Computed values

Within MACE-MPA-0 (machine-learned potential), the magnesium cadmium zinc telluride Mg₂CdZn₂Te₅ (space group Imm2, orthorhombic) is found to have a bulk modulus B of 39 GPa.